Task: estimate the DFT-r2SCAN result for FeHfBa₂O₆ (No. 225) (remark: doubtful).
Answer: ΔEf -2.94 eV atom⁻¹

Task: estimate the r2SCAN+rVV10 result for MgSrSCl₂ (No. 10) (remark: doubtful).
Answer: hole conductivity effective mass (directional harmonic mean) 1.042 m0

Q: What does TASK give for SnHf₄C₃ (No. 194)?
A: The density of states within about 0.4 eV of the Fermi energy is 0.222 states/eV per atom.

Task: estimate the PBEsol+SOC result for Mn₂CaP₂ (No. 164).
Answer: density of states within about 0.2 eV of the Fermi energy 0.662 states/eV per atom, largest on-site spin moment 1.733 μB and maximum magnitude of the site-projected orbital moment 0.009 μB